Computed values

Ge2Pt (No. 58), Pt(Ge) (q = 0), simulation box of 24 atoms
functional: SCAN
DOS within ~0.4 eV of EF: 0.393 states/eV per atom

C2HfNb (No. 123), Ta(Hf), sublattice concentration 1/8
functional: LDA
DOS within ~0.4 eV of EF: 0.295 states/eV per atom

Al15AuSc16 (No. 225)
functional: PBEsol
DOS within ~0.4 eV of EF: 0.580 states/eV per atom

Nb5W3C8 (I4/mmm)
functional: RPBE
DOS within ~0.4 eV of EF: 0.429 states/eV per atom